Computed values

Compound & Space group & Case & Theory & Effective mass of electrons [m0] \\
\hline
Ca2Br3Cl & Pm & -1.2% uniaxial strain along [001] & GGA-PBEsol & 0.72 \\
Bi2 O6 Pb1 Sn1 & R32 & - & GGA-PBEsol & 1.37 \\